Simulation summary

We ran RPBE ΔSCF on r2SCAN+rVV10 geometries on an O atom (bonded to C) of intact adsorbed CoCp(CO)2 on clean Ir(111) (adsorbate coverage of 0.98 per nm²) (remark: its lab check passed, but had no case like this; partly dissociated, with a bond stretched by over 18%; at best metastable, as a reacted form is lower) and found that its O 1s BE (vs. EF, one-point calibration to experiment) is 531.18 eV.
When an O atom (bonded to H and C, and to Al of the surface) of intact adsorbed EtOH on bare alpha-Al2O3 (0001) (adsorbate coverage of 0.73 per nm²) is calculated with HSE06 ΔSCF on r2SCAN+rVV10 geometries, the O 1s core-level binding energy (CLBE, from the surface's pre-adsorption vacuum level, aligned to one measured peak) is 539.88 eV and the O 1s relative binding energy (substrate line set to zero) is 4.65 eV.
When a surface O atom (bonded to Si, and to Al of the adsorbate; 0.3 Å below the adsorbate-free surface's top heavy atom) beside the adsorbed product of the step O-AlMe(OiPr)* + H → O-AlMe(OCMe2)* + H2 (earlier: AlMe2(OiPr) monomer binds at O-H and loses Me as CH4) on hydroxylated α-cristobalite SiO2(101) (single silanols, 4.9 OH/nm²) (adsorbate coverage of 0.61 per nm²) is calculated with r2SCAN ΔSCF on r2SCAN+rVV10 geometries (remark: its lab check passed, but had no case like this; the product may have lower forms), the O 1s core-level binding energy (CLBE, from the surface's pre-adsorption vacuum level, aligned to one measured peak) is 536.75 eV, the O 1s relative binding energy (substrate line set to zero) is -1.22 eV, the initial-state term of ΔEB(O 1s) relative to the substrate line is -1.13 eV and the core-hole screening contribution to the O 1s BE shift relative to the substrate signal is -0.09 eV.
We ran r2SCAN ΔSCF on HSE06 geometries on the mean line of the regular O atoms inside the rutile SnO2 in a stack of amorphous SiO2 on rutile SnO2(101) (remark: one small model of the interface) and found that its core-level O 1s binding energy (from the valence band maximum of rutile SnO2, calibrated to one measured line) is 528.59 eV.
When a surface O atom (bonded to 2 Hf, and to Hf of the adsorbate; 0.7 Å below the adsorbate-free surface's top heavy atom) beside the adsorbed product of the step O-H* + O-Hf(NEtMe)3* → (O)2Hf(NEtMe)2* + HNEtMe (earlier: Hf(NEtMe)4 binds at O-H and loses NEtMe as HNEtMe) on hydroxylated m-HfO2(-111) slab with 2.3 singly coordinated and 2.3 bridge-bonded OH groups per nm² of surface (adsorbate coverage of 0.76 per nm²) is calculated with PBEsol ΔSCF on r2SCAN+rVV10 geometries (remark: its lab check passed, but had no case like this; the product may have lower forms), the O 1s core-level binding energy (CLBE, from the surface's pre-adsorption vacuum level, aligned to one measured peak) is 535.23 eV and the O 1s relative binding energy (substrate line set to zero) is -0.11 eV.
We ran RPBE ΔSCF on r2SCAN+rVV10 geometries on an O atom (in C8H10O2Ru; bonded to C, and to Co of the surface; one of 2 alike) of the adsorbed product of the step Ru(dmbd)(CO)3 → Ru(dmbd)(CO)2* + CO* (dmbd = 2,3-dimethylbutadiene) on clean Co(0001) (adsorbate coverage of 1.19 per nm²) (remark: its lab check passed, but had no case like this; the product may have lower forms) and found that its O 1s BE (vs. EF, one-point calibration to experiment) is 530.84 eV.
We ran HSE06 ΔSCF on r2SCAN+rVV10 geometries on a surface O atom (bonded to H and Si, and to Mg of the adsorbate; donating an H bond to O; level with the adsorbate-free surface's top heavy atom) beside intact adsorbed MgCp2 on Si(100)-(2×1) slab with one OH at the same end of every dimer in a row and one H at the opposite end (adsorbate coverage of 0.85 per nm²) (remark: its lab check passed, but had no case like this) and found that its O 1s core-level binding energy (CLBE, from the surface's pre-adsorption vacuum level, aligned to one measured peak) is 536.66 eV.
We ran r2SCAN ΔSCF on r2SCAN+rVV10 geometries on an O atom (bonded to N, and to Ta of the surface) of intact adsorbed N2O on bare, distorted (100) surface of cubic TaN (adsorbate coverage of 0.65 per nm²) (remark: its lab check passed, but had no case like this; the thin slab distorts; the surface is metastable, as it has a lower form; the slab is probably too thin, so it may be 0.4 eV off; at best metastable, as a reacted form is lower) and found that its O 1s BE (vs. EF, one-point calibration to experiment) is 530.80 eV.